zinc hafnium tin oxide Zn2HfSnO6 in #146, (11-20) plane strained biaxially by -0.8% by PBE → average electron effective mass 0.29 m_0